formula; case; method; remark; result
coincidence interface of Mo(001) with TiN(001); matched at 8:9 surface cells, rotated by 45°, TiN strained by -0.7% and -0.7%; r2SCAN; "an idealized interface; a lower structure may exist"; "lowest formation energy of an interfacial Mo vacancy (against bulk Mo) 0.46 eV; lowest formation energy of an interfacial Mo interstitial (against bulk Mo) 2.17 eV"
coincidence interface of Mo(110) with bcc Ta(110); matched at 9:8 surface cells, rotated by 19.5°, Ta strained by 1.1% and 1.1%; r2SCAN; "an idealized interface; a lower structure may exist; an atom of the conductor has entered the other material"; lowest formation energy of an interfacial Mo vacancy (against bulk Mo) 1.02 eV